Compound  Space group  Method  Alloy formation enthalpy from the P63mc parent compounds ZnO and MgO [meV atom⁻¹]
Mg2ZnO3  Cmc21  rigid-ion Morse (force field)  -0.935